Q: What does rev-vdW-DF2//r2SCAN+rVV10 give for the reaction N-SiCl3* + H → N-SiCl2* + HCl (ligand's removal by a hydrogen atom; following N-H* + SiCl4 → N-SiCl3* + HCl; the grafted Si is bonded to one NH of the surface) on β-Si3N4(0001) with 6.0 NH2 and 6.0 NH per nm² (1.50 nm² cell) (remark: not checked against measurements; a lower path may exist)?
A: The activation barrier relative to the adsorbed state is 0.41 eV, the E_TS relative to separated reactants is 0.29 eV, the reverse reaction barrier relative to the adsorbed product state is 0.40 eV and the energetic span δE, max(E_j − E_i) with state j after state i, desorption included is 0.41 eV.

Task: estimate the rev-vdW-DF2//r2SCAN+rVV10 result for the reaction O-SiMe3* + O3 → O-SiMe2(OOOMe)* (oxidant's insertion; following O-H* + SiMe3(NMe2) → O-SiMe3* + HNMe2; the grafted Si is bonded to one O of the surface) on α-cristobalite SiO2(101) with single silanols (one OH per surface Si) at 4.9 per nm² (lateral cell area of 1.63 nm²) (remark: not checked against measurements; one determinant describes ozone poorly).
Answer: activation barrier relative to the adsorbed state 1.03 eV, E_TS relative to separated reactants 0.76 eV, activation energy of the reverse reaction 3.59 eV and effective energy barrier (largest climb from any state to any later state on the path) 1.03 eV

Task: estimate the optB88-vdW//r2SCAN+rVV10 result for the reaction Si-H* + SnCl4 → Si-SnCl3* + HCl on H–Si(110) (every top-layer Si singly H-terminated) (slab cell with a surface area of 1.25 nm²) (remark: r2SCAN+rVV10 missed its lab check on barriers).
Answer: activation energy from the adsorbed state 1.76 eV and E_TS relative to the separated reactants 1.29 eV

Task: estimate the ωB97M-V//r2SCAN+rVV10 result for the reaction GeH4(g) + Cl* → H* + GeH3Cl(g) (exchange with a surface group; the two bonds swap partners) at a surface Ge atom next to Ge on Cl-covered Si(001)-2×1 (2.36 nm² cell) (remark: not checked against measurements).
Answer: activation barrier relative to the adsorbed state 1.42 eV, E_TS relative to separated reactants 1.25 eV, reverse reaction barrier relative to the adsorbed product state 1.40 eV and energetic span δE, max(E_j − E_i) with state j after state i, desorption included 1.42 eV